Formula  Space group  Functional  Result
AuPtSr2  P21/m  r²SCAN  free-carrier plasma energy without interband screening 3.99 eV; lowest principal unscreened plasma frequency 3.14 eV; first (lowest) plasmon energy 1.19 eV; photon-energy span of the clear window above the plasmon 0.00 eV; solar absorptivity of the opaque material 54 %; fraction of daylight transmitted by a 10-nm-thick film 36 %
Ir5Rh4  I4/mmm  r²SCAN  free-carrier plasma energy without interband screening 7.99 eV; plasmonic figure of merit −ε′/ε″ at 633 nm 0.76; solar absorptivity of the opaque material 18 %; fraction of daylight transmitted by a 10-nm-thick film 8 %; hyperbolic spectral bandwidth Δ(ħω) 0.00 eV; average interband ε₂ between 800 and 2500 nm 68
Sr3Ni  Cmcm  r2SCAN+rVV10  free-carrier plasma energy without interband screening 2.05 eV; lowest principal unscreened plasma frequency 1.66 eV; first (lowest) plasmon energy 5.78 eV; plasmonic figure of merit −ε′/ε″ at 633 nm 0.71; solar absorptivity of the opaque material 38 %; fraction of daylight transmitted by a 10-nm-thick film 42 %
AuNi3N  Cmmm  r²SCAN  free-carrier plasma energy without interband screening 2.86 eV; lowest principal unscreened plasma frequency 2.36 eV; solar absorptivity of the opaque material 44 %; fraction of daylight transmitted by a 10-nm-thick film 35 %; hyperbolic spectral bandwidth Δ(ħω) 0.00 eV; average interband ε₂ between 800 and 2500 nm 40
rutile platinum dioxide  -  r²SCAN  free-carrier plasma energy without interband screening 1.86 eV; lowest principal unscreened plasma frequency 1.81 eV; first (lowest) plasmon energy 9.73 eV; solar absorptivity of the opaque material 74 %; fraction of daylight transmitted by a 10-nm-thick film 61 %; hyperbolic spectral bandwidth Δ(ħω) 0.00 eV
Al2ZnLa8  Immm  r²SCAN  free-carrier plasma energy without interband screening 2.34 eV; lowest principal unscreened plasma frequency 2.23 eV; first (lowest) plasmon energy 11.07 eV; plasmonic figure of merit −ε′/ε″ at 633 nm 0.54; solar absorptivity of the opaque material 32 %; fraction of daylight transmitted by a 10-nm-thick film 20 %
UB12 (uranium dodecaboride)  Fm-3m  r²SCAN  free-carrier plasma energy without interband screening 2.66 eV; solar absorptivity of the opaque material 53 %; fraction of daylight transmitted by a 10-nm-thick film 32 %; average interband ε₂ between 800 and 2500 nm 23
Pd2AuIn2  P4/mbm  r²SCAN  free-carrier plasma energy without interband screening 5.92 eV; lowest principal unscreened plasma frequency 5.77 eV; first (lowest) plasmon energy 10.67 eV; plasmonic figure of merit −ε′/ε″ at 633 nm 0.26; solar absorptivity of the opaque material 34 %; fraction of daylight transmitted by a 10-nm-thick film 26 %
InNi4Ca2Si3  P-4m2  r²SCAN  free-carrier plasma energy without interband screening 4.64 eV; lowest principal unscreened plasma frequency 4.02 eV; first (lowest) plasmon energy 14.87 eV; plasmonic figure of merit −ε′/ε″ at 633 nm 0.52; solar absorptivity of the opaque material 36 %; fraction of daylight transmitted by a 10-nm-thick film 35 %
Mo5Mn  Cmmm  r²SCAN  free-carrier plasma energy without interband screening 5.76 eV; lowest principal unscreened plasma frequency 4.90 eV; first (lowest) plasmon energy 10.89 eV; plasmonic figure of merit −ε′/ε″ at 633 nm 0.19; solar absorptivity of the opaque material 33 %; fraction of daylight transmitted by a 10-nm-thick film 15 %
Sc2NiPt  Fm-3m  r²SCAN  free-carrier plasma energy without interband screening 6.09 eV; first (lowest) plasmon energy 11.95 eV; plasmonic figure of merit −ε′/ε″ at 633 nm 0.40; solar absorptivity of the opaque material 39 %; fraction of daylight transmitted by a 10-nm-thick film 52 %; average interband ε₂ between 800 and 2500 nm 15
Au2MgSrSi2  P-3m1  r²SCAN  free-carrier plasma energy without interband screening 4.66 eV; lowest principal unscreened plasma frequency 4.03 eV; first (lowest) plasmon energy 13.88 eV; solar absorptivity of the opaque material 47 %; fraction of daylight transmitted by a 10-nm-thick film 37 %; hyperbolic spectral bandwidth Δ(ħω) 0.00 eV
Zn2Pd4ScY  R-3m  r²SCAN  free-carrier plasma energy without interband screening 5.82 eV; lowest principal unscreened plasma frequency 4.60 eV; first (lowest) plasmon energy 11.85 eV; plasmonic figure of merit −ε′/ε″ at 633 nm 0.41; solar absorptivity of the opaque material 35 %; fraction of daylight transmitted by a 10-nm-thick film 44 %
ordered Ba0.5Sr0.5Ge2  Immm  r²SCAN  free-carrier plasma energy without interband screening 4.67 eV; lowest principal unscreened plasma frequency 2.80 eV; first (lowest) plasmon energy 11.85 eV; solar absorptivity of the opaque material 48 %; fraction of daylight transmitted by a 10-nm-thick film 43 %; hyperbolic spectral bandwidth Δ(ħω) 0.00 eV
Al4InCu3La2  P-4m2  r²SCAN  free-carrier plasma energy without interband screening 4.48 eV; lowest principal unscreened plasma frequency 3.30 eV; first (lowest) plasmon energy 13.08 eV; solar absorptivity of the opaque material 42 %; fraction of daylight transmitted by a 10-nm-thick film 23 %; hyperbolic spectral bandwidth Δ(ħω) 0.00 eV
SnZn5Ag7  Imm2  r²SCAN  free-carrier plasma energy without interband screening 4.86 eV; lowest principal unscreened plasma frequency 4.62 eV; first (lowest) plasmon energy 9.43 eV; plasmonic figure of merit −ε′/ε″ at 633 nm 0.82; solar absorptivity of the opaque material 24 %; fraction of daylight transmitted by a 10-nm-thick film 16 %